Compound  Case  Functional  Remark  Energy of the highest occupied state of the initial slab, referenced to vacuum [eV]  E_LUMO − E_vac of the slab before reaction [eV]
H-terminated Si(110) (one H per surface Si atom)  etch step (*Si)(*SiH)2SiI + I2(g) → (*Si)(*SiH)SiI2 + *SiHI (I2 breaking the Si-Si chain bond), 1.25 nm² cell  r2SCAN+rVV10  its k-points omit Γ, so the gap may be too wide  -5.46  -3.39